{"compound": "Ge3 Hf1 Mg4 O12", "space_group": "P1̄", "method": "PBEsol", "heat of formation [eV/atom]": -2.38}
{"compound": "Y5InN6", "space_group": "P2/m", "system": "+1.6% biaxial strain in the (010) plane", "method": "PBEsol", "elastic strain energy [meV atom⁻¹]": 7.841, "avg. in-plane stress (+ = tension) [GPa]": 5.469}
{"compound": "Ca2CuO3", "space_group": "Immm", "system": "+2% biaxial strain in the (100) plane", "method": "r2SCAN", "maximum first-shell Ca–neighbour separation r_max [Å]": 2.517, "strain perpendicular to the (100) plane [%]": -0.832}
{"compound": "magnesium zinc oxide MgZnO₂", "space_group": "P6̄m2", "system": "at 3 GPa", "method": "PET-OMat-S (machine-learned potential)", "volume per atom [A^3/atom]": 11.4}
{"compound": "Sn3Si2C", "space_group": "Cm", "method": "PET-OMAD-S (machine-learned potential)", "Γ-point frequency of the computational cell's topmost phonon branch [cm⁻¹]": 763.3}
{"compound": "indium gallium aluminum phosphide InGa₂AlP₄", "space_group": "P4̄m2", "method": "TM", "volume per atom [A^3/atom]": 21.4}
{"compound": "vanadium ruthenium cobalt silicide VRuCoSi₃", "space_group": "R3m", "system": "at 6 GPa", "method": "HSE06", "calculated energy gap [eV]": 0.00}
{"compound": "K2CaIBr3", "space_group": "Cm", "method": "PBEsol", "bulk elastic modulus [GPa]": 16}